Q: What does r2SCAN+rVV10 give for the reaction O-H* + Zr(NMe2)4 → O-Zr(NMe2)3* + HNMe2 (Zr(NMe2)4 = tetrakis(dimethylamido)zirconium) on hydroxylated monoclinic ZrO2(-111), with 4.5 bridging OH per nm² (1.33 nm² cell)?
A: The length of the new Zr-O bond in the product is 2.20 Å.

Task: estimate the r2SCAN+rVV10 result for the reaction ZrCp(NMe2)3 → Zr(C5H5)(NMe2)2* + NMe2* (ZrCp(NMe2)3 = (cyclopentadienyl)tris(dimethylamido)zirconium) on a-HfO2 (6.7 OH/nm²) (1.19 nm² cell) (remark: one patch of a glass that a learned potential made).
Answer: length of the new Zr-O bond in the product 2.37 Å and length of the new N-Hf bond in the product 2.13 Å

Q: What does r2SCAN+rVV10 give for the reaction O-H* + O-Zr(NEtMe)3* → (O)2Zr(NEtMe)2* + HNEtMe (later ligand exchange; following O-H* + Zr(NEtMe)4 → O-Zr(NEtMe)3* + HNEtMe; the grafted Zr is bonded to one O of the surface) on amorphous SiO2 with 4.1 OH per nm² (1.45 nm² cell) (remark: may be largely strain; one patch of a glass that a learned potential made)?
A: The length of the new Zr-O bond in the product is 2.02 Å.